At the r2SCAN-D4//ωB97X-D3(BJ) level, the gas-phase dissociation YMe → Y + CH3 (remark: not checked against measurements; an atom's spin-orbit lowering may be too small) shows a bond dissociation energy D_0 of 2.48 eV.
At the B2GP-PLYP-D3(BJ)//ωB97X-D3(BJ) level, the gas-phase dissociative ionization e⁻ + TiCpBr2 → TiCpBr⁺ + Br + 2 e⁻ (remark: not checked against measurements) shows a 0 K thermochemical limit for the reaction of 10.60 eV.
According to r2SCAN on r2SCAN+rVV10 geometries, a free-standing (011) film of 6 cation layers cut from polar orthorhombic (Pca21) HfO2 (polar axis c, with 3 H2O taken up on each face and 1 × (H⁺ taken off on the positive face and H⁺ added on the negative face) per 37 Å² cell) (remark: not checked against measurements) has a surface energy per unit area (mean of both faces, relative to the crystal and free H2O at 0 K) of -0.2 J m-2, an energy with respect to the bulk monoclinic (P21/c) phase and isolated H₂O at 0 K of 0.0 meV per cation, a parent bulk phase energy with the monoclinic (P21/c) bulk set to zero of 61.7 meV per cation and an E_ads(H₂O) per cell vs. the bare slab (negative = favourable) of -9.834 eV.
At the r²SCAN level, a Ni dopant on a Si site in 4H-carborundum (on the hexagonal site of Si, net spin 2 μB at charge 0 and 3 μB at charge -1) (remark: such energies were too low in their lab check) shows a vertical emission energy for recombination of a conduction band electron with the defect in charge state 0 of 1.58 eV, a Franck-Condon photoionization energy for electron release from charge -1 of 2.08 eV, a vertical emission energy for radiative hole capture at charge state -1 of 0.52 eV and an E_abs for hole photoemission to the valence band from q = 0 (vertical) of 1.03 eV.
At the r²SCAN level, diffusion of the C_O-Va_O complex in rock salt magnesium monoxide (path: the lowest for long-range travel, charge 0) (remark: a change of spin could lower the barrier; not checked against measurements) shows a migration energy of 3.98 eV and a ΔV_m (> 0 if the migration barrier rises under compression) of 8.9 Å³.
At the r2SCAN on r2SCAN+rVV10 geometries level, the adsorbed product of the step O-H* + MgCp2 → O-Mg(C5H5)* + CpH on hydroxylated (0001) surface of α-Al₂O₃ with a bridging OH density of 15.3 nm⁻² (coverage 0.73 per nm²) (remark: the product may have lower forms) shows a ΔE_vac (adsorbate-covered minus adsorbate-free surface) of 0.78 eV.
According to LAK on r2SCAN geometries, a Zn atom (bonded to 4 O at 1.91 to 2.13 Å) in a-InGaZnO (In:Ga:Zn = 4:2:3) (defect-free, quenched sample 2) (remark: such values missed their lab check; a learned potential made the glass) has an electric quadrupole interaction constant C_Q(⁶⁷Zn) of 32.7 MHz.
At the harmonic transition-state theory on r2SCAN+rVV10//rev-vdW-DF2 level, the surface reaction CH₃CO(ads) + O(ads) → CH₂CO(ads) + OH(ads) on Ir(211) (remark: the same calculation in rev-vdW-DF2 missed its lab check on barriers; the barrier may be too low, as DFT didn't follow the whole path) shows a common logarithm of the rate constant of the forward reaction in s⁻¹ per site, at 200 °C and unit coverages of -5.1, a common logarithm of the rate constant of the forward reaction in s⁻¹ per site, at 300 °C and unit coverages of -2.2, a common logarithm of the rate constant of the forward reaction in s⁻¹ per site, at 400 °C and unit coverages of -0.2 and a log10 of the reverse rate coefficient in s⁻¹ per surface site at 300 °C, for unit coverages of the reacting species of 0.1.
According to HSE, wurtzite Ga0.75Sc0.25N with Gd on 2.08% of the cation sites (stress-free, one quasi-random Ga35Sc12GdN48 cell) (remark: not checked against measurements) has a lattice parameter a of 3.286 angstrom and a c-axis length of 5.214 angstrom.
At the HSE level, a Ti dopant on a Zr site in ferroelectric orthorhombic zirconium(IV) oxide (remark: this method missed its lab check on levels) shows a PL band width W(300 K) for hole capture by the -1 state of 0.70 eV.
At the B2GP-PLYP-D3(BJ)//ωB97X-D3(BJ) level, the gas-phase dissociative ionization e⁻ + BH(NMe3) → BH + NMe3⁺ + 2 e⁻ (remark: not checked against measurements; a ground state's spin is unsure) shows a 0 K thermochemical limit for the reaction of 8.77 eV.
At the r2SCAN with semicore states level, an In atom (bonded to 5 O at 2.09 to 2.15 Å) in amorphous oxide of In and Ga in the atomic ratio 1:5 (defect-free, quenched sample 1) (remark: such values missed their lab check, which had only other elements; a learned potential made the glass) shows a ¹¹⁵In NMR quadrupolar coupling parameter C_Q of 139 MHz.
According to r²SCAN, B3-type AlN with Dy at 33.3% cation-site occupancy (stress-free, one quasi-random Al32Dy16N48 cell) (remark: not checked against measurements) has a lattice parameter a of 4.660 angstrom.
At the ωB97X-D3(BJ) level, gaseous TiCpMe2⁺ (singlet, cation of: (cyclopentadienyl)dimethyltitanium) shows a Hirshfeld atomic charge of Ti of 0.68 e, a net Hirshfeld charge on the C₅H₅ ligand of 0.34 e and a Hirshfeld group charge of each methyl ligand of -0.01 e.
At the LC-ωPBE-D3(BJ)/SMD//B3LYP-D4 level, Br₂ oxidation of the Si–H bond of the Si model cluster SiH(SiH₃)₂–H in water (3 further explicit waters, etchant at 1 mol/L, one-step oxidation) (remark: this method missed its lab check) shows a Gibbs free energy of the reactant complex relative to the separated reactants at 25 °C of 24.0 kJ mol⁻¹ and a free energy of the product complex with respect to the isolated reactants at 25 °C of -227.7 kJ mol⁻¹.
According to HSE06 on r2SCAN geometries, an O atom (neighbours Ga at 1.78 Å (which has 4 O), Zn at 2.02 Å (4 O), In at 2.18 Å (5 O); 2.22 Å from the defect) at an O vacancy (charge +2; the missing O was bonded to 2 In and 1 Ga; nearest metals In at 2.5 Å, In at 2.6 Å, Ga at 2.6 Å, Ga at 3.2 Å and Zn at 3.2 Å) in amorphous InGaZnO4 (cooled at 3 K/ps) (remark: such values missed their lab check; a learned potential made the glass) has a ¹⁷O quadrupole coupling C_Q (eQV_zz/h) of 4.65 MHz and an asymmetry parameter of the nuclear quadrupole interaction of 0.59.
According to PBE0-D3(BJ)//ωB97X-D3(BJ), electron-impact dissociative attachment of SnH₂(NH₂)₂ gas forming SnH(NH₂)₂ and H⁻ (remark: not checked against measurements) has a 0 K thermochemical limit for the reaction of 2.31 eV.
At the r2SCAN+rVV10//rev-vdW-DF2 level, SiHF₂/Mo(321) (remark: the same calculation in rev-vdW-DF2 missed its lab check) shows an E_f [HF(g)/SiH₄(g)/H₂(g) reference] of -5.00 eV.
At the PW6B95-D3(BJ)//ωB97X-D3(BJ) level, the gas-phase reaction Ru(C2H5)Cp(CO)2 + cyclo[NHSiH2NHSiH2] → Ru(cyclo[NSiH2NHSiH2])Cp(CO)2 + C2H6 (second reactant: a molecular model of a silazane ring of two Si; surface modeled: silicon nitride) (remark: not checked against measurements; a structure keeps a stray imaginary mode) shows a ΔH_r(T = 298 K) of -4.4 kJ mol⁻¹.
According to HSE06 ΔSCF on r2SCAN geometries, an O atom (neighbours In at 2.07 Å (which has 5 O), In at 2.10 Å (6 O), In at 2.13 Å (6 O); 2.88 Å from the defect) at an O vacancy (charge 0; the missing O was bonded to 3 In; nearest metals In at 1.9 Å, In at 2.0 Å, In at 2.3 Å, In at 3.5 Å and In at 3.8 Å) in a-InGaZnO (In:Ga:Zn = 10:1:1) (remark: not checked against measurements; a learned potential made the glass; it may ionize in a larger cell) has an O 1s core-level binding energy shift relative to the O average in the defect-free film of -0.61 eV.
According to B2GP-PLYP-D3(BJ)//ωB97X-D3(BJ), the gas-phase dissociative electron attachment e⁻ + BMe(OH) → B(OH) + CH3⁻ (remark: not checked against measurements) has a 0 K thermochemical limit for the reaction of 2.45 eV.
At the PBE0-D3(BJ)//ωB97X-D3(BJ) level, the gas-phase dissociative ionization e⁻ + FeMe2 → FeMe + CH3⁺ + 2 e⁻ (remark: not checked against measurements) shows a 0 K thermochemical limit for the reaction of 12.56 eV.
According to ωB97M-V/C-PCM//B3LYP-D4, H₃O⁺-promoted acid hydrolysis of the Si-F bond of the halogen-etched Si model cluster Si(SiH₃)₃-F in water (1 further explicit water, etchant at 1 mol/L, direct path with no adduct) (remark: this method missed its lab check; the change with temperature is unreliable; rough, as its top isn't a saddle; with so few waters the separated reactants lie too high, so the etchant seems too reactive) has a log10 k (Eyring, per bond, k in s⁻¹, 80 °C, 1 M etchant) of -3.3 and a log10 k (Eyring, per bond, k in s⁻¹, 160 °C, 1 M etchant) of -1.6.
According to rev-vdW-DF2, the band of the Ge-Si stretch of SiH3 bonded to Ge (one mode per cell) at the reacting site after the step SiH4(g) → SiH3* + H* (at the two atoms of one dimer (bare Ge and bare Ge)) on otherwise H-covered Si(001)-2×1 (2.4 nm² cell) (remark: the product may have lower forms) has a band position (harmonic approximation) of 337 cm^-1.